Formula; Symmetry; Theory; Calculated onset above band gap [eV]; Onset of direct absorption at 10 per μm [eV]; Direct absorption at 589 nm [per μm]; Efficiency of an ideal solar cell 0.5 μm thick by direct absorption [%]
MnGa2TeSe3; P1; r²SCAN+rVV10 shifted to the HSE06 gap; 0.07; 2.88; 0.00; 11.2
Sr4Ti3IrO12; P4/m; r²SCAN shifted to the HSE06 gap; 0.57; 2.16; 0.13; 13.7
RbAgS3; C2/c; r²SCAN+rVV10 shifted to the HSE06 gap; 0.47; 2.83; 0.00; 10.9
CuAuGa2S4; I-4; r²SCAN shifted to the HSE06 gap; 0.12; 2.97; 4.3; 26.8
Cs2Pt3Po4; Fmmm; r²SCAN+rVV10 shifted to the HSE06 gap; 0.12; 1.80; 25; 28.4
K3YBi2Se6; C2/m; r²SCAN shifted to the HSE06 gap with spin–orbit coupling; 0.22; 2.23; 0.88; 18.8
La4Cu6MnS10; P-1; r²SCAN shifted to the HSE06 gap; 0.22; 2.97; 0.00; 7.7
MgHgTe2; P3m1; r²SCAN+rVV10 shifted to the HSE06 gap; 0.07; 1.98; 16; 29.5
Sn3TeSeS; P21/m; r²SCAN+rVV10 shifted to the HSE06 gap; 0.62; 1.75; 30; 10.9
AgMgGaSe3; Cm; r²SCAN+rVV10 shifted to the HSE06 gap; 0.19; 3.18; 4.0; 26.1
Ca2MgRhO6; P21/c; r²SCAN shifted to the HSE06 gap; 0.22; 1.87; 60; 27.2
Li2NpN2; P-3m1; r²SCAN shifted to the HSE06 gap; 0.30; 2.66; 0.00; 11.0
Tl2Cu3FeTe4; C222; r²SCAN+rVV10 shifted to the HSE06 gap; 0.31; 1.20; 40; 15.1
Tl2ZnBr8; C2/m; r²SCAN+rVV10 shifted to the HSE06 gap; 0.13; 3.17; 0.00; 13.9
C20H24CdCl2N4O10; P-1; r²SCAN+rVV10 shifted to the HSE06 gap; 0.05; 2.85; 0.00; 7.0
K2Ag4S3; C2/m; r²SCAN shifted to the HSE06 gap; 0.03; 2.16; 9.2; 26.1